Calculated properties

Q: What does GGA-PBEsol give for CuCoS2 (P21/m, #11)?
A: The volume is 16 Å³/atom.

Q: What does r2SCAN+D3(BJ)-ATM give for Rb2HOCl (P21/m, #11)?
A: The mean electron effective mass is 0.43 m_e.

Task: estimate the HSE result for Rb2SnMg2Te4 (C2/m, #12) (remark: doubtful).
Answer: mean electron effective mass 0.40 m_e

Task: estimate the HSE result for AuAgBr6 (R-3, #148) (remark: doubtful: two programs disagree under PBEsol).
Answer: density 5.487 g/cm³

Q: What does HSE06+D3 give for Cu2TeI6 (R-3, #148) (remark: without LO-TO splitting)?
A: The highest zone-center phonon frequency is 172 cm-1.

Q: What does HSE give for CaIn2O4 (Fd-3m, #227)?
A: The volume is 14 Å³/atom.

Q: What does HSE give for Ga2Al2As3Sb (Fmm2, #42)?
A: The mean electron effective mass is 0.15 m_e.

Q: What does GGA-PBEsol give for TiMoSi2 (Immm, #71)?
A: The formation energy is -0.4 eV/atom.

Task: estimate the rev-vdW-DF2 result for Ge4Sn (R3m) (remark: doubtful: it includes the strain energy of another functional's geometry).
Answer: formation energy 0.0 eV/atom

Task: estimate the GFN1-xTB (tight binding) result for Si (Ia-3, #206) ((001) biaxial strain, ε_∥ = -2.4%, ε_⊥ = 0).
Answer: energy relative to the unstrained cell 14.07 meV/atom and mean in-plane stress, positive in tension -5.050 GPa

Q: What does N12-SX give for SrCaAuP (F-43m) (remark: without LO-TO splitting)?
A: The highest zone-center phonon frequency is 169 cm-1.

Task: estimate the r2SCANh result for ordered Sn0.25Si0.75O2 (P2/m, #10).
Answer: calculated band gap 4.9 eV

Task: estimate the r2SCAN-L result for Ag2GaBSe4 (I-4, #82) (at the lattice parameters of Ag2InBSe4).
Answer: calculated band gap 0.8 eV

In experiments on Mo3Ge (Pm-3n), the formation enthalpy is -21 kJ/mol.
Task: estimate the r²SCAN result for Mo3Ge (P4/mmm).
Answer: formation energy 0.1 eV/atom

Task: estimate the GGA-PBEsol result for Fr2Tl2I3Br (Pm, #6).
Answer: lattice constant a 8.815 Å, lattice constant b 5.088 Å, lattice constant c 8.905 Å, density 5.793 g/cm³, mean distance to the nearest neighbour 3.489 Å and β of the conventional cell 109.2 °

Task: estimate the GGA-PBEsol result for Pd2PtTe3Se3 (R3, #146).
Answer: formation energy -0.4 eV/atom

Task: estimate the GGA-PBEsol result for BaNiO3 (P63mc, #186).
Answer: formation energy -1.8 eV/atom

Q: What does PET-OMAD-S (machine-learned potential) give for In2Ga3As2Sb3 (R3m, #160) (biaxially strained by -1% in the (10-10) plane)?
A: The lowest optical phonon at the zone centre (negative if imaginary) is 27.09 cm⁻¹.

Q: What does r²SCAN give for SrSnHgO2Br2 (Cm, #8) (remark: without LO-TO splitting)?
A: The highest zone-center phonon frequency is 536 cm-1.

Task: estimate the r²SCAN result for BaCaSnF8 (Cm, #8).
Answer: volume 16 Å³/atom

Q: What does GGA-PBEsol give for InGa2BAs3P (Cm, #8)?
A: The shear modulus (Hill average) is 44.04 GPa, the Young's modulus (Hill average) is 110.6 GPa, the highest zone-centre vibration of the computed cell is 614.2 cm⁻¹, the energy of mixing from InGa2BAs4 and InGa2BP4 in the Cm structure is 9.154 meV/atom, the Poisson's ratio (Hill average) is 0.256 and the Vickers hardness (empirical estimate) is 6.650 GPa.

Q: What does HSE give for VAlO3 (R-3, #148)?
A: The net magnetic moment is 0.4 μB/atom.

Q: What does PET-OMat-S+D3(BJ) (machine-learned potential) give for MgAg2SiTe4 (I-42m, #121) (remark: without LO-TO splitting)?
A: The highest zone-center phonon frequency is 353 cm-1.

Task: estimate the r2SCAN+rVV10 result for CuO (P42/mmc) (on the lattice of PdO).
Answer: density of states within about 0.2 eV of the Fermi level 0.580 states/eV per atom and mean Fermi velocity 2.842 10⁵ m/s